MgBeSe2 (I-42d), N on Se's site, in the growth that favours it most; r2SCAN with HSE06 band edges (remark: further charges may be stable); formation energy at the VBM for charge state +1: 2.96 eV; formation energy at the VBM for charge state 0: 2.78 eV; formation energy at the VBM for charge state -1: 3.65 eV
In3AlSb4 (I-42m), substitutional C impurity at the Sb site, growth conditions giving the lowest defect formation energy; r2SCAN+rVV10 with HSE06 band edges; formation energy at the VBM for charge state 0: 3.05 eV; formation energy at the VBM for charge state -1: 3.07 eV
Sc2S3 (Fddd), interstitial Sc, in the growth that favours it most; r2SCAN with HSE06 band edges (remark: further charges may be stable); formation energy at the VBM for charge state +3: -4.99 eV; formation energy at the VBM for charge state +2: -3.14 eV
Cu10Te4S13 (Cm), substitutional Nb impurity at the Te site, 2a position (0.7, 0, 0.47), optimal growth conditions for forming this defect; r2SCAN with HSE06 band edges (remark: further charges may be stable); formation energy at the VBM for charge state +1: 1.84 eV; formation energy at the VBM for charge state 0: 2.95 eV
Ca3InP3 (Pnma), In-on-Ca antisite, 4c site (0.27, 0.25, 0.29), most favorable growth conditions for this defect; r2SCAN with HSE06 band edges; formation energy at the VBM for charge state +1: 0.19 eV; formation energy at the VBM for charge state -1: 2.78 eV
InGa7As8 (F-43m), Ga-on-In antisite, growth conditions giving the lowest defect formation energy; r2SCAN with HSE06 band edges (remark: Its formation energy is below zero at every Fermi level, so either the crystal takes up this defect in bulk, or a competing phase that would limit it isn't listed); formation energy at the VBM for charge state 0: -0.29 eV
LiCa7Ge3H3 (Pnma), substitutional La impurity at the Ca site, 8d site (0.09, 0.11, 0.94), growth conditions most favorable to the defect; r2SCAN with HSE06 band edges; formation energy at the VBM for charge state +1: -0.46 eV
monoclinic Ba2BiTaO6, Bi monovacancy, growth conditions giving the lowest defect formation energy; r2SCAN with HSE06 band edges (remark: The perfect crystal gains by a distortion that a defect or a carrier set off in another calculation, so it is probably unstable at 0 K, and these numbers are for the undistorted form); formation energy at the VBM for charge state -3: 3.40 eV
calcium thiocyanate (C2/c), substitutional Cl impurity at the S site, atomic chemical potentials pinned by the products of host decomposition; r2SCAN with HSE06 band edges; formation energy at the VBM for charge state +1: 1.14 eV; formation energy at the VBM for charge state -1: 4.12 eV
Ga3AlO6 (P-1), substitutional Si impurity at the Ga site, 2i site at (0.11, 0.18, 0.7), under the growth conditions most favorable for the defect; r2SCAN with HSE06 band edges; formation energy at the VBM for charge state +1: -3.14 eV; formation energy at the VBM for charge state 0: 1.45 eV
spinel CdSc2Se4, substitutional N impurity at the Se site, growth conditions giving the lowest defect formation energy; r2SCAN+rVV10 with HSE06 band edges; formation energy at the VBM for charge state +1: 3.23 eV; formation energy at the VBM for charge state 0: 2.45 eV; formation energy at the VBM for charge state -1: 2.50 eV
Ga2TeS2 (I4_1md), Te-on-S antisite, growth conditions giving the lowest defect formation energy; r2SCAN+rVV10 with HSE06 band edges; formation energy at the VBM for charge state +2: 0.92 eV; formation energy at the VBM for charge state +1: 0.39 eV; formation energy at the VBM for charge state 0: 0.26 eV; formation energy at the VBM for charge state -1: 3.24 eV; formation energy at the VBM for charge state -2: 5.63 eV